First-principles data

At the r2SCAN ΔSCF level, sulfur on the carbon site neighboring the fluorine interstitial (S(C)–F(i)) in 4H-carborundum (P63mc) (4H polytype, charge +1, on the C site with 4 Si at 1.88 to 1.90 Å, atom: S with 4 Si at 2.10 to 2.25 Å and 1 F at 2.23 Å, part of the defect) (remark: such values missed their lab check, which had only other elements) shows a core-level S 2p binding-energy shift (relative to S on C's site at charge +2) of -0.62 eV, an initial-state part of the S 2p shift (relative to S on C's site at charge +2) of -0.60 eV and a final-state (screening) part of the S 2p shift (relative to S on C's site at charge +2) of -0.02 eV.